formula, symmetry, case, theory, remark, formation energy [eV]
NbS3Se5W3, Pm, "neutral interstitial Nb, 24-atom supercell, referenced to the pure elements", optB88-vdW, doubtful: it includes the strain energy of another functional's geometry, 1.41
AlIn2La6, P31m, "neutral In monovacancy, 27-atom supercell, referenced to the pure elements", DFT (PBEsol), -, 1.77
AsB6P5, Cm, "neutral P monovacancy (site 1 of 5), 24-atom supercell, referenced to the pure elements", r²SCAN+rVV10, doubtful: it includes the strain energy of another functional's geometry, 4.90
LiLa2AuO2Te2, P-4m2, "neutral Au-on-Te antisite, 32-atom cell, from the pure elements", vdW-DF-cx, doubtful: it includes the strain energy of another functional's geometry, 2.07
MgNbPd6, P4/mmm, "neutral Mg vacancy, 32-atom cell, from the pure elements", DFT (PBEsol), -, 3.57
InAl7PAs7, Cm, "neutral As vacancy (site 1 of 5), 32-atom cell, from the pure elements", HSE06 hybrid DFT, doubtful: it includes the strain energy of another functional's geometry, 4.47
MgPdZnZr, F-43m, "neutral Mg monovacancy, 32-atom supercell, referenced to the pure elements", r²SCAN+SOC, -, 2.49
In5Pt11, P2/m, "neutral Pt monovacancy (site 1 of 7), Pt-rich case, periodic cell with 32 atoms", SevenNet-0 (machine-learned potential), -, 0.88
Si3Sn, Cm, "neutral Sn monovacancy, Sn-rich case, periodic cell with 40 atoms", r²SCAN+rVV10, -, 2.24
Al3Cu2Ti5, P-1, "neutral antisite Cu on the Ti sublattice (next to 8 Al and 4 Ti), 30-atom supercell, referenced to the pure elements", PET-OMAD-S (machine-learned potential), -, 0.57
CO4Si, P2_1, "neutral O monovacancy (site 2 of 4), 24-atom supercell, referenced to the pure elements", r2SCAN meta-GGA, -, 4.67
ClSbTe, P3m1, "neutral Cl monovacancy, 27-atom supercell, referenced to the pure elements", DFT-LDA, doubtful: it includes the strain energy of another functional's geometry, 2.28
C3N, Cmmm, "neutral N vacancy, 32-atom cell, C-rich", r²SCAN+D4, -, 4.57
SrAg6Zn6, C2/m, "neutral Zn-on-Ag antisite (site 2 of 3), 26-atom cell, from the pure elements", MACE-MPA-0 (machine-learned potential), -, 0.01
LaLuO2, R-3m, "neutral O monovacancy, 28-atom supercell, referenced to the pure elements", r²SCAN+D3(BJ)-ATM, -, 6.81
HfCrCo, Amm2, "neutral Cr vacancy (next to 2 Co, 4 Cr and 6 Hf), 36-atom cell, from the pure elements", r²SCAN+rVV10, doubtful: it includes the strain energy of another functional's geometry, 2.71
HfS2Se2Ti, Pm, "neutral S monovacancy (next to 1 Hf and 2 Ti), 24-atom supercell, referenced to the pure elements", rev-vdW-DF2, -, 2.59
AlIrMn2, F-43m, "neutral Mn monovacancy (next to 4 Ir and 4 Mn), 32-atom supercell, referenced to the pure elements", r2SCAN meta-GGA, doubtful: a reported test of magnetic order or of stability may not show what is said of it, 0.93
N7Nb4Zr3, Cm, "neutral N monovacancy (site 7 of 7), 42-atom supercell, referenced to the pure elements", DFT (PBEsol), doubtful: the cell isn't fully relaxed, 2.71
AsBaNb, P4/nmm, "neutral O interstitial, 24-atom supercell, referenced to the pure elements", HSE06 hybrid DFT, doubtful: it includes the strain energy of another functional's geometry, -3.53
O5Sc2Zn2, R3m, "neutral O monovacancy (site 1 of 5), 36-atom supercell, referenced to the pure elements", HSE06 hybrid DFT, doubtful: it includes the strain energy of another functional's geometry, 6.10
Ag4Ca3Mg7, C2/m, "neutral Ca monovacancy (14-fold site), 42-atom supercell, referenced to the pure elements", MACE-MPA-0 (machine-learned potential), -, 1.76
Sb2SeSn4Te, Fmm2, "neutral antisite Te on the Sn sublattice (next to 2 Sb, 2 Se and 2 Te), 32-atom supercell, referenced to the pure elements", PET-OMAD-S (machine-learned potential), -, 0.64
HfInPd2, P4/mmm, "neutral Hf monovacancy, 32-atom supercell, referenced to the pure elements", HSE06 hybrid DFT, doubtful: it includes the strain energy of another functional's geometry, 2.95
Sc3Co2In4, P-6, "neutral Sc-on-In antisite (10-fold site), 27-atom cell, from the pure elements", DFT (PBEsol), -, 0.04
SSe5Zn6, Pmm2, "neutral O interstitial, 24-atom supercell, referenced to the pure elements", DFT (PBEsol), -, 0.01
AuMgY4Zn2, R-3m, "neutral antisite Y on the Mg sublattice, 32-atom supercell, referenced to the pure elements", HSE06 hybrid DFT, doubtful: it includes the strain energy of another functional's geometry, 1.40
CaInZn, Pnma, "neutral antisite In on the Zn sublattice, 24-atom supercell, referenced to the pure elements", r²SCAN+SOC, doubtful: it includes the strain energy of another functional's geometry, -0.24
Al2Cu4NiTi, Pmmm, "neutral antisite Ni on the Al sublattice (next to 2 Al, 8 Cu and 2 Ti), 32-atom supercell, referenced to the pure elements", r2SCAN meta-GGA, -, 0.05
Pb7S6Se, R-3, "neutral antisite Se on the S sublattice, 28-atom supercell, referenced to the pure elements", BEEF-vdW, doubtful: it includes the strain energy of another functional's geometry, 0.24
As5La8S3, R-3m, "neutral As monovacancy (site 2 of 3), 32-atom supercell, referenced to the pure elements", r2SCAN meta-GGA, -, 4.32
Al7P6As, R3m, "neutral P vacancy (site 3 of 6), 56-atom cell, from the pure elements", AM05, doubtful: it includes the strain energy of another functional's geometry, 3.96